Simulation summary

trigonal TaNbAsP (11-20) [P3m1, trigonal], 8.4 Å film
functional: PBE
density of states within about 0.2 eV of the Fermi energy: 0.588 states/eV per atom

CoCuAl2, film with its surfaces parallel to the (110) planes, about 10 Å thick
functional: PBEsol
density of states within about 0.2 eV of the Fermi energy: 0.487 states/eV per atom
max. atomic spin moment m_s: 0.488 μB